crystal; space group; system; theory; remark; result
InAl3N2P2; Cm; -; PBEsol; -; "transverse speed of sound in a polycrystal 3.473 km/s; elastic Debye temperature 461.4 K"
ScSb₃Se₄S₂; Pm; -; HSE06+D3(BJ); -; volume 24.3 Å³/atom
NbAs; I41md; +2% biaxial strain in the (110) plane, other dimensions held; r2SCAN+rVV10; -; "energy relative to the unstrained cell 17.78 meV/atom; mean in-plane stress, positive in tension 7.746 GPa"
GaVO4; I41/amd; at 6 GPa; HSE06+BSE; -; "binding energy of the lowest direct exciton 1.082 eV; energy of the lowest bright exciton 3.625 eV; refractive index at 589 nm with excitons 2.299"
LaTi2Ga2; I4/mmm; -; r2SCAN+SOC; -; net moment 0.47 μB/atom
KAg₂SbCl₆; R3̄; -; PBEsol; -; volume 29.6 Å³/atom
TaAu; P4/nmm; 2 + 2 superlattice; SCAN; -; volume 17.0 Å³/atom
BaSrCd2Zn2; P-3m1; on the lattice of BaSrAg2Zn2; PBEsol; doubtful; density of states within about 0.2 eV of the Fermi level 0.806 states/eV per atom
V₄C; I4₁/amd; -; PET-OMAD-S (machine-learned potential); -; lowest optical phonon at the zone centre (negative if imaginary) 74.61 cm⁻¹
Zn₄Se₃SF₄; P1; -; r2SCAN; -; "mean electronic relative permittivity 3.724; long-wavelength refractive index (mean over directions) 1.930"
Cd₄S₃Se; R3m; -; r2SCAN; -; energy of formation -0.80 eV/atom
HfPt₂S₂Se₄; C2/m; -; LDA; -; volume 20.2 Å³/atom